tetragonal Ni2As (No. 129) | r2SCAN meta-GGA | unscreened free-carrier plasma energy ħω_p: 5.06 eV | minimum unscreened ħω_p over polarizations: 4.63 eV | lowest plasmon energy: 18.56 eV | −ε′/ε″ (633 nm): 0.23 | opaque-surface solar absorptance α_sol: 41 % | visible light transmittance of a 10 nm film: 30 %